Simulation summary

GW (G₀W₀@r²SCAN) run on Hf₂As₄O₁₃ (space group P2₁), start: r²SCAN finished: calculated band-gap energy = 5.66 eV
r²SCAN run on Zr12SnTa2W2O36 (space group C2) finished: rigidity modulus = 65 GPa, elastic modulus = 167 GPa
r²SCAN run on intermetallic Sc₂FeRu₂Al (space group Cmcm), (001)-oriented surface finished: surface formation energy = 2.05 J m-2
r²SCAN run on Ge₂₃WN₃₂ (space group R-3m) finished: mass per unit volume = 6.82 g/cc, E_hull (compound itself excluded from the hull) = 147 meV per atom, cohesive energy of the solid = 4.51 eV per atom
r²SCAN+U run on barium magnesium manganese oxide (Ba₈MgMn₃O₁₂) (space group Pm) finished: compression modulus = 78 GPa
r²SCAN run on intermetallic W₃Ni₄Pd₄ (space group C2/m) finished: mass per unit volume = 13.68 g/cc, E_hull (compound itself excluded from the hull) = 44 meV per atom, cohesive energy of the solid = 5.39 eV per atom, electronic DOS g(EF) = 0.59 per eV per atom
r²SCAN run on intermetallic Cd₃Sn (space group Pm-3m) finished: compression modulus = 53 GPa
r²SCAN run on CsZr₃CoAs₂S₂ (space group R-3m) finished: V/N = 21.2 Å^3/atom
r²SCAN run on ZnAl3SnP5 (space group P1) finished: net magnetic moment μ = 0.00 μB/atom
r²SCAN+rVV10 run on hafnium titanium oxide (HfTi₂O₆) (space group Fddd) finished: net magnetic moment μ = 0.00 μB/atom
r²SCAN run on niobium molybdenum gallium boride (NbMo₂Ga₂B₄) (space group Immm) finished: V/N = 10.8 Å^3/atom
r²SCAN run on lead scandium hafnium nitride (Pb₆Sc₇Hf₈N₁₂) (space group P-31m) finished: rigidity modulus = 42 GPa, elastic modulus = 108 GPa